DFT results

| compound | symmetry | method | perceptual lightness L* | CIE a* | CIELAB b* (+ yellow, − blue) | chroma in the CIE L*a*b* colour space |
|---|---|---|---|---|---|---|
| Zr2RuAu | P4/mmm | DFT-r2SCAN | 75 | 2 | 5 | 6 |
| SrNi4In6 | I-42m | DFT-r2SCAN | 80 | 0.00 | -1 | 1 |
| tetragonal CsBa2Mn2H11 | I4/mmm | DFT-r2SCAN | 48 | -13 | 19 | 23 |
| orthorhombic Hf5Pd9P7 | Amm2 | DFT-r2SCAN | 74 | 1 | 5 | 5 |
| monoclinic Ca3Mg7Ir4 | C2/m | DFT-r2SCAN | 80 | 0.00 | 1 | 1 |
| cubic BaRhZn3 | Pm-3m | DFT-r2SCAN | 65 | -3 | -5 | 6 |
| tetragonal Cs2CrCl4 | I4/mmm | r2SCAN+U+rVV10 | 27 | -3 | -6 | 7 |
| ScZnSn | P63/mmc | DFT-r2SCAN | 78 | 1 | 2 | 3 |